First-principles data

formula, case, theory, remark, ion-clamped dielectric constant in the a direction, clamped-ion permittivity along the b axis, ε∞ along c
TiO2 in the rutile structure with Sc on 2 of the Ti sites and H on 2 of the interstitial sites in 8 formula units, "lowest-energy arrangement identified, zero stress, space group P1, ideal rutile cell setting with a ≤ b", PBEsol on r²SCAN+rVV10 geometries, this method missed its lab check, 5.83, 5.86, 6.60
SrHfO3 crystallized in a perovskite lattice, "film orientation (110), biaxial strain -2%, space group Pnma (No. 62), pseudocubic frame with a ≤ b", DFT-PBEsol, the same calculation in PBEsol on the r2SCAN+rVV10 structure missed its lab check, 4.46, 4.46, 4.41
rutile-phase TiO2 containing 1 La and 1 Ta in place of Ti atoms per 8 formula units, "lowest-energy arrangement identified, zero stress, space group P1, ideal rutile cell setting with a ≤ b", PBEsol on r²SCAN+rVV10 geometries, this method missed its lab check; the rutile cell is partly reconstructed, 5.35, 5.39, 6.55
perovskite CaTiO3 with 2 substitutional Nb_Ti and 1 V_Ca in 8 formula units, "zero-stress geometry in P1, lowest-energy atomic arrangement found, axes chosen so that apc ≤ bpc ≤ cpc", DFT (LDA), the same calculation in PBEsol on the r2SCAN+rVV10 structure missed its lab check, 6.16, 6.02, 6.12
perovskite SrZrO3, "(001) film at -1% biaxial strain, space group P21/m, pseudocubic axes a ≤ b", DFT (LDA), the same calculation in PBEsol on the r2SCAN+rVV10 structure missed its lab check, 4.67, 4.64, 4.68
BaTiO3 crystallized in a perovskite lattice, "(111) film clamped to the lattice of SrRuO3, space group R3m, pseudocubic axes a ≤ b ≤ c", PBEsol on r²SCAN+rVV10 geometries, this method missed its lab check, 6.21, 6.21, 6.23
anatase phase of TiO2, "epitaxial (112) film at +2% misfit strain, C2/c symmetry, axes referred to the undistorted anatase cell, a ≤ b", PBEsol on r²SCAN+rVV10 geometries, this method missed its lab check, 6.88, 6.88, 6.35
silicon-alloyed rutile TiO2 containing 1 Si in place of Ti per 16 formula units, "stress-free, space group Fmmm, the ideal rutile cell's axes a ≤ b", DFT (LDA), the same calculation in PBEsol on the r2SCAN+rVV10 structure missed its lab check, 7.07, 7.07, 8.46